Calculated properties

Ca₂AuAg (Fm-3m, no. 225), Cu_Au center, 1 in every 8 substituted by r2SCAN+SOC => energy of substitution 1.73 eV
Sr2ScZrO6 (C2/m), F substituting for O (3-fold site), 1 in 18 by BEEF-vdW (remark: doubtful: it includes the strain energy of another functional's geometry) => energy of substitution -3.37 eV
RuPt (C2/m), Ni substituting for Pt, 1 in 18 by SevenNet-0 (machine-learned potential) => energy of substitution -0.05 eV
Rh₂In₉ (P2₁/c, no. 14), Pt_Rh center, 1 in every 8 substituted by r2SCAN+rVV10 => energy of substitution 0.06 eV
Ge₃SeTe₂ (P3m1, no. 156), P_Se center, 1 in every 4 substituted by HSE06 (remark: doubtful: it includes the strain energy of another functional's geometry) => energy of substitution 1.07 eV
CdC4N2H4Cl2 (C2/m), Br substituting for Cl, 1 in 4 by PET-OMat-S (machine-learned potential) => energy of substitution 0.43 eV
ZrPtIn₅ (P4/mmm, no. 123), Pb_In center (11-fold site), 1 in every 20 substituted by HSE06 => energy of substitution 0.91 eV
WMoSe₂Te₂ (P-3m1, no. 164), Sb_W center, 1 in every 6 substituted by rVV10 => energy of substitution 2.70 eV
IrRhCoCu (P3m1, no. 156), Pt_Co center, 1 in every 9 substituted by MACE-MPA-0 (machine-learned potential) => energy of substitution 0.03 eV
Y3Pd2Ga (P4/mmm), Ti substituting for Y (8-fold site), 1 in 12 by PBEsol => energy of substitution 1.18 eV
Pb2ZrNbO6 (R3m), Ag substituting for Pb (site 1 of 2), 1 in 8 by PBEsol (remark: doubtful) => energy of substitution 0.40 eV
ZrNb₂CN₂ (P-3m1, no. 164), Ta_Zr center, 1 in every 4 substituted by PET-OMat-S (machine-learned potential) => energy of substitution 1.79 eV
Pd₄Ga₃Ge (R3, no. 146), Li_Ga center, 1 in every 12 substituted by PBEsol => energy of substitution -0.38 eV
FeAl6 (Cmcm), Cd substituting for Al (site 1 of 3), 1 in 24 by LDA (remark: doubtful: it includes the strain energy of another functional's geometry) => energy of substitution 0.64 eV
D019 WIr3 (P63/mmc), Pt substituting for W, 1 in 6 by LDA (remark: doubtful: it includes the strain energy of another functional's geometry) => energy of substitution 2.06 eV
NpSn3 (P4/mmm), Ca substituting for Np, 1 in 8 by rVV10 => energy of substitution -0.50 eV